Calculations on boron at a substitutional site next to tellurium at a substitutional site (B(Si)–Te(Si)) in Si (charge +1, atom: Te with 1 B at 2.40 Å and 3 Si at 2.63 Å, part of the defect) with HSE06 ΔSCF on r2SCAN geometries (remark: such values missed their lab check, which had only other elements; one k-point can split like atoms by about 0.3 eV) yield a Te 3d BE shift referenced to the tellurium-on-silicon defect with charge +2 of -0.33 eV.